Simulation summary

Formula, Case, Functional, Remark, Reaction energy from isolated reactants to isolated products [eV]
"threefold-coordinated Si atom with one dangling bond and three Si neighbours, near the interface between HfO2 and Si(001)", "0.7 Å into the Si from interface 2, the lower (001) face of Si against HfO2, total charge 0, reaction: Si-H + HCl → Si-Cl + H2", r²SCAN+rVV10, one path at one site in one model; not checked against measurements, -1.08